Simulation summary

crystal; space group; system; method; result
CaMgZnP₂; P3m1; temperature: 300; r2SCAN+rVV10; "highest principal lattice thermal conductivity (LTC) at room temperature from an r2SCAN phonon BTE calculation 4.90 W/mK; average LTC at room temperature excluding isotope scattering, from r2SCAN Boltzmann transport calculations 4.57 W/mK; fractional four-phonon contribution to the inverse lifetime of heat-carrying phonons at room temperature from Boltzmann transport theory at the r2SCAN level 5.1 %; mean free path above which phonons carry half of the heat at room temperature (Boltzmann transport, r²SCAN) 31.9 nm; κ_L along a at room temperature (BTE, r2SCAN) 4.90 W/mK; component of the lattice thermal conductivity tensor along b at room temperature (DFT-r2SCAN, BTE) 4.90 W/mK"
Na₃AlP₂; Ibam; -; r2SCAN's bands fitted to HSE06's (with spin-orbit coupling); electronic band gap used (HSE06 hybrid functional, spin-orbit effects included) 2.19 eV